Task: estimate the transition-state theory on r2SCAN+rVV10 (no better than guessing on published processes) result for the initial uptake of bis(ethylcyclopentadienyl)ruthenium after the inhibitor butanal (100 Pa; a layer with a one-molecule gap in each cell wherever it stays) on bare W(110) surface versus a methylated amorphous SiO₂ surface used to model SiOCH, with 2.8 Si-CH₃ and 1.4 OH per nm² (P_prec = 10 Pa) (remark: this method missed its lab check on sticking probabilities; first steps on ideal surfaces, not a film's selectivity; one patch of a glass that a learned potential made; the limits are for a further step that takes 1 s or no time; the slab may have a lower form; this approach missed its lab check on selectivity; uptake on SiOCH may be too high; uptake on W(110) may be too high).
Answer: lower limit of the common logarithm of the W(110)-to-SiOCH uptake-rate ratio at 150 °C 18.8 and upper limit of log10 of the uptake rate on W(110) over that on SiOCH at 150 °C 22.8